PBEsol gives a La substitutional (LaY) in hexagonal close-packed Y (1/36 substitution) an energy of substitution of 0.10 eV.

PBE gives a (110) slab of MgSnS₂ [P4/mmm] (8.4-Å-thick slab) a mean nearest-neighbour (NN) spacing of 2.648 angstrom, a geometric slab thickness excluding atomic radii of 5.708 angstrom and a shortest interatomic distance d_min of 2.481 angstrom.

PET-MAD-S 1.6+D3(BJ) (machine-learned potential) gives BiSbSeTe₂ [R3m] a volume per atom of 31.7 A^3/atom.

EAM (force field) predicts that Fe2PtNi [Pmmm] has a Hill-averaged shear modulus G_H of 42.60 GPa, an E_VRH of 117.8 GPa, a ν_VRH of 0.382, a longitudinal sound velocity v_l (polycrystalline) of 4.176 km s⁻¹, a S-wave velocity of the polycrystalline material of 1.822 km s⁻¹ and a Debye temperature derived from elastic moduli of 268.9 K.